Calculations on the reaction Mo(PhEt)2 → C16H19Mo* + H* (by C-H scission, on the surface's metal atoms; Mo(PhEt)2 = bis(ethylbenzene)molybdenum) at a full inhibitor layer of ethanol (bound by EtOH → C2H5O* + ½ H2; 6.7 per nm²) on bare TiN(100) (1.78 nm² cell, gas at 10 Pa) with transition-state theory on optB88-vdW//r2SCAN+rVV10 (remark: not checked against measurements; no saddle was found; the products lie above the transition state; with estimated vibrations) yield a log10 of the reaction probability at 250 °C of -22.1.
With transition-state theory on r2SCAN+rVV10, we obtain for the reaction BuSH → SBu* + H* (by S-H scission; BuSH = butanethiol) on W(110) (clean surface) (1.13 nm² surface unit cell, gas-phase pressure of 10 Pa) (remark: this method missed its lab check on sticking probabilities; an upper limit; no saddle was found) a log10 of the reaction probability at 250 °C of 0.0.
With transition-state theory on rev-vdW-DF2//r2SCAN+rVV10, we obtain for the reaction [C4H9O3P]H* + MoOCl4 → [C4H9O3P]MoOCl3* + HCl at a full inhibitor layer of butylphosphonic acid (bound by BuPO3H2 → PC4H10O3* + ½ H2; 5.9 per nm²) on bare Mo(110) (1.54 nm² cell, gas at 10 Pa) (remark: not checked against measurements; each molecule is taken to wait as the bound ion; from a constrained structure, not a true saddle; its electronic state is in doubt; with estimated vibrations) a log10 of the reaction probability at 400 °C of -31.7.